Compound & Case & Functional & Remark & min. nonbonded d(Br···O), Br in adsorbate, O in surface [Å] & Maximum change in Br–H bond length upon adsorption [Å] \\
\hline
HBr adsorbed at the hydroxylated (111) facet of bixbyite-structured In$_{2}$O$_{3}$ bearing 3.4 bridging OH groups per nm² & coverage 0.56 × 10¹⁴ cm⁻², molecular state & r2SCAN+rVV10 & at best metastable, as a reacted form is lower in r2SCAN+rVV10 & 2.86 & 0.014 \\
HBr/a-SiO$_{2}$ (4.1 F nm⁻²) & coverage 0.69 × 10¹⁴ cm⁻², molecular state & r2SCAN+rVV10 & one small patch, and a learned potential made the glass; the surface is metastable, as it has a lower form & 3.19 & 0.005 \\